With rev-vdW-DF2, we obtain for the reaction Ru(EtCp)* + O* → Ru(cyclo[C(CH2CH2)CHCHCHCH])* + OH* on Ru(10-11) (remark: this method missed its lab check) an activation barrier with respect to the separately adsorbed reactants of 1.53 eV.
With optB88-vdW//rev-vdW-DF2, we obtain for cyclo[C(CHCH$_2$)CHCHCHCHCH]_ad + O_ad → cyclo[C(CHCH)CHCHCHCHCH]_ad + OH_ad on the (321) surface of Mo (remark: the same calculation in rev-vdW-DF2 missed its lab check) an activation barrier with respect to the separately adsorbed reactants of 1.56 eV.